Simulation summary

At the DFT (r2SCAN) level, Ca₂CdTeO₆ (P2₁/c, monoclinic) shows a bulk modulus of 134 GPa.

According to DFT (r2SCAN), LaCoC₂ (Cc, monoclinic) has a nearest neighbours (C–C) of 1.36 Å, a nearest neighbours (Co–C) of 1.95 Å and a nearest neighbours (La–C) of 2.74 Å.

According to DFT (r2SCAN), Y₂RuGa₂ (C2/m, monoclinic) has an elastic constant (C44) of 50.7 GPa, an elastic constant (C55) of 34.6 GPa, an elastic constant (C66) of 44.5 GPa, an elastic constant (C15) of -11.9 GPa, an elastic constant (C25) of 10.6 GPa and an elastic constant (C35) of -1.8 GPa.

According to r²SCAN+rVV10, NaAuTe₂ (P2₁/c, monoclinic) has a volume of 29.0 Å³/atom.